First-principles data

Compound; Symmetry; Method; Remark; Result
Rh2Co8Ni; C2/m; r2SCAN meta-GGA; -; net magnetization 1.61 μB/atom
HfNbInC; P-3m1; MACE-MPA-0 (machine-learned potential); -; "shear modulus (VRH average) 87.70 GPa; Young's modulus (Voigt–Reuss–Hill average) 220.9 GPa; c11 276.4 GPa; c12 99.29 GPa; c13 90.71 GPa; c33 263.7 GPa"
Sr2AsBr; R-3m; GGA-PBEsol; without LO-TO splitting; highest optical phonon frequency at Γ 158 1/cm
MgO₁₀; P4/mmm; rev-vdW-DF2; -; volume 10.7 Å³/atom